First-principles data

With r2SCAN+rVV10, we obtain for NiZrSnSe3 [No. 63] a reflectance at 450 nm of 40 %, a reflectance at 550 nm of 44 %, a reflectance at 633 nm of 49 % and a reflectance at 650 nm of 50 %.
With r2SCAN meta-GGA, we obtain for TiTaNbMo [No. 44] a reflectance at 450 nm of 53 %, a reflectance at 550 nm of 53 %, a reflectance at 633 nm of 58 % and a reflectance at 650 nm of 59 %.